When a gain peak (mostly the Si-H stretch of SiH3 bonded to Si; the lower in wavenumber of 2 such) in the infrared difference spectrum (after less before, reacting groups only, field normal to the surface, 20 cm-1 line width) of the step Si2H6(g) → Si2H5* + H* (at neighbouring atoms of two dimers in one row (bare Si and bare Ge)) on clean Si(001)-2×1 (2.4 nm² cell) is calculated with r2SCAN+rVV10 (remark: not checked against measurements; this method's intensities are noisy on Si and Ge, and weak ones by twofold or more; the product may have lower forms), the infrared intensity gained (per cell, as that of one line of the same height) is 16 km/mol.

We ran r2SCAN+rVV10//rev-vdW-DF2 on the reaction AlCl* + H* → Al* + HCl* on Cu(111) (remark: this method puts whole depositions too far uphill) and found that its reaction energy (each species adsorbed separately) is 2.31 eV.